First-principles data

formula, symmetry, functional, shear modulus of elasticity [GPa], modulus of elasticity [GPa]
Nb2GaN, P63/mmc, r²SCAN, 110, 282
Ca3N, P-3m1, GGA-PBEsol, 17, 44
NbAsO4, Pna21, r²SCAN, 43, 105
Ni5O6, C2/m, r2SCAN+U, 86, 220
Sr6PbFe4O10Br4Cl2, P-4m2, r2SCAN+U, 15, 42
NaCa3Gd4Ti3Ta4NbO28, P2/m, r²SCAN, 105, 262
Sc3ZrN3, Cm, GGA-PBEsol, 117, 286
Sr4HgSi, P21/m, r²SCAN, 14, 36